Simulation summary

Within r2SCAN meta-GGA, bulk BAs (F-43m) in which Si substitutes for 6.25% of the B (N_Si = 2.3×10²¹ cm⁻³) (ordered doping, neutral -43m-symmetry centers, lattice parameters constrained to those of the undoped r2SCAN crystal) (remark: not checked against measurements) is found to have a mean Si nearest-neighbour bond length of 2.276 Å, an off-centre displacement of silicon of 0.00 Å and an avg. NN bond length of the replaced host atom (undoped) of 2.072 Å.
an O vacancy near the interface of amorphous Al2O3 on β-Ga2O3(-201) (1.4 Å into the amorphous Al2O3 from interface 1, total charge +2, reaction: H in the O vacancy + H on a nearby anion → the vacancy + H2) was studied in HSE06 + transition-state theory with a kT/h prefactor (remark: one path at one site in one model; not checked against measurements), where its log₁₀ of the forward reaction rate (s⁻¹) including zero-point energy at 125 °C equals -1.2, its log₁₀ of the forward reaction rate (s⁻¹) including zero-point energy at 400 °C equals 4.8, its zero-point-corrected log10 of the reverse reaction rate in s⁻¹ at 125 °C equals 6.4 and its zero-point-corrected log10 of the reverse reaction rate in s⁻¹ at 400 °C equals 9.3.
Within PBEsol ΔSCF on r²SCAN+rVV10 geometries, a C atom (bonded to 3 H and C) of intact adsorbed BuSH on bare Co(0001) surface (θ = 1.19 nm⁻²) (remark: its lab check passed, but had no case like this; at best metastable, as a reacted form is lower; the hole is probably overscreened in this small cell) is found to have a C 1s core-level binding energy (CLBE, Fermi-level reference, aligned to one measured peak) of 284.81 eV.
One impact of a neutral 50 eV Xe atom on bare monoclinic HfO2(-111) (incident along the normal, on a line that passes 0.80 Å from O 1.2 Å below the top and 1.59 Å from Hf 1.2 Å below the top, slab at 0 K, at the moment of the greatest force on the projectile) was studied in r2SCAN meta-GGA (remark: not checked against measurements; one trajectory, not a mean), where its E_pot − E_pot(slab at rest, projectile at ∞) equals 19.58 eV.